HSE06 on r2SCAN geometries run on a-InGaZnO₄ model prepared by cooling at 270 K/ps, H atom (of a hydroxyl; nearest O at 0.963 and 2.88 Å; its O has In at 2.15 Å (which has 6 O), In at 2.23 Å (5 O)) at interstitial H (charge -1; as a hydroxyl; nearest metals In at 2.7 Å, In at 2.8 Å, Ga at 3.2 Å, In at 3.5 Å and Zn at 3.5 Å) (remark: such values missed their lab check, which had only other elements; a learned potential made the glass; it may ionize in a larger cell; metals trap two of the electrons, and in HSE06 such forms are almost never as stable as charge +1) finished: quadrupolar coupling C_Q(²H) = 0.319 MHz, ηQ = 0.03